When La6Ir2Pt (P-31m) is calculated with r²SCAN, the Pt 5d electron count per atom (filled states) is 8.9 and the platinum 5d band centre (filled states only, Fermi level at zero) is -3.85 eV.